Computed values

clean SrO-terminated (001) surface of tetragonal SrTiO$_{3}$, etch step CH3F(g) → CH3 (on 1 O) + F (on 2 Sr), with the surface's Ti-O parted (CH3F breaking its C-F bond), periodic surface cell, 1.21 nm² in area by r2SCAN+rVV10 => q$_{TS}$(Sr) of the reacting atom (Bader) 1.63 e, q$_{TS}$(O) of the reacting atom (Bader) -1.23 e, q$_{TS}$(C) of the reacting atom (Bader) 0.25 e, q$_{TS}$(F) of the reacting atom (Bader) -0.69 e